First-principles data

## t-Hf0.5Zr0.5O2 (110) slab in vacuum (P42/nmc, 2 cation layers), Miller indices w.r.t. a = 3.6, b = 3.6, c = 5.2 Å, alternating Hf/Zr planes, free in-plane lattice, areas normalized to the unrelaxed cut, clean
r²SCAN+rVV10 results
remark: not checked against measurements; the film left that phase as it relaxed, and what it became depends on the search
mean bond length of surface oxygen with 2 cation neighbours: 1.96 angstrom
average net atomic charge (Bader) of surface oxygen with 2 cation neighbors: -1.22 e
mean bond length of surface oxygen with 4 cation neighbours: 2.22 angstrom
average net atomic charge (Bader) of surface oxygen with 4 cation neighbors: -1.38 e

## freestanding (011)-oriented ZrO2 thin film 8 cation layers thick, cut from the ferroelectric orthorhombic Pca2_1 phase, polar axis ∥ c, 1 O removed and 1 NH put in instead at each surface of a 38 Å² cell
r²SCAN+rVV10 results
remark: not checked against measurements; it may have no barrier to the lower form; only metastable
average bond length d_avg of O coordinated to 2 metal atoms at the surface with negative polarization charge: 2.05 angstrom
average Bader charge of O bonded to 2 cations at the negative polar face: -1.31 e
average bond length d_avg of O coordinated to 3 metal atoms at the surface with negative polarization charge: 2.13 angstrom
average Bader charge of O bonded to 3 cations at the negative polar face: -1.32 e
average cation–OH bond length for 2-fold coordinated OH on the negative polar surface: 2.24 angstrom
mean q_Bader of OH bound to 2 cations (P− surface): -0.72 e